IrBaGe3 (I4mm, #107), Si substitutional on Ge (4-fold site), 1 of 15 replaced | PBEsol | substitution energy -0.07 eV
Hf3Te2 (I4/mmm), Co substituting for Hf (10-fold site), 1 in 15 | HSE06 (remark: doubtful: it includes the strain energy of another functional's geometry) | substitution energy 0.46 eV
MnMo2Ti (F-43m, #216), Fe substitutional on Mn, 1 of 8 replaced | MACE-MPA-0 (machine-learned potential) | substitution energy 0.32 eV
Y4C2Te (P21/m, #11), P substitutional on Te, 1 of 4 replaced | PBEsol | substitution energy -0.20 eV
delta-Sb2Te, Sn substitutional on Sb (site 1 of 3), 1 of 24 replaced | rVV10 | substitution energy 0.11 eV
AlGa3P2As2 (P-4m2, #115), Be substitutional on Al, 1 of 4 replaced | r2SCAN | substitution energy 1.39 eV
Ta6Mg3O11 (P-3m1, #164), P substitutional on O (next to 4 Ta), 1 of 22 replaced | SevenNet-l3i5 (machine-learned potential) | substitution energy 4.71 eV
LaMg6Ca (P-6m2, #187), Pb substitutional on Mg (site 1 of 2), 1 of 36 replaced | PET-MAD-S 1.6 (machine-learned potential) | substitution energy -1.01 eV
zinc-blende CdS (F-43m), Te substituting for Cd, 1 in 16 | r2SCAN | substitution energy 3.14 eV
InAgTe2 (I-42d, #122), I substitutional on Te, 1 of 16 replaced | PBEsol (remark: doubtful) | substitution energy 0.20 eV
Zn3Hg2S4Se (Cm, #8), Cl substitutional on S (site 3 of 4), 1 of 20 replaced | r2SCAN | substitution energy 0.40 eV
ordered W0.2Mo0.8N (P-6m2, #187), C substitutional on N (site 3 of 3), 1 of 20 replaced | r2SCAN | substitution energy -0.26 eV